First-principles data

DFT-r2SCAN run on PuH2CP2O6 in C2/m finished: electron effective mass = 34.00 m0
r2SCAN+rVV10 run on Li2Al2Te3Se in C2 finished: electron effective mass = 0.38 m0
DFT-r2SCAN run on RaGeTeO6 in P-6c2 finished: electron effective mass = 0.45 m0
r2SCAN+rVV10 run on Cs2CeP2S7 in C2 finished: electron effective mass = 30.00 m0
DFT-r2SCAN run on CaTiIrO6 in P-31c finished: electron effective mass = 5.40 m0
r2SCAN+rVV10 run on FrAgPaSe3 in Cmcm finished: electron effective mass = 7.50 m0
r2SCAN+rVV10 run on C3H5F5O2S in P21/c finished: electron effective mass = 3.40 m0
DFT-r2SCAN run on ordered AgGa0.5Al0.5S2 in I-4 finished: electron effective mass = 0.23 m0
r2SCAN+rVV10 run on RbCuS in Pnma finished: electron effective mass = 0.56 m0
r2SCAN+rVV10 run on C4H12N6O3 in P-1 finished: electron effective mass = 17.00 m0
DFT-r2SCAN run on Sr7O(BO3)4 in C2/c finished: electron effective mass = 0.95 m0
r2SCAN+rVV10 run on Sr2Sn(OH)8 in P21/c finished: electron effective mass = 0.45 m0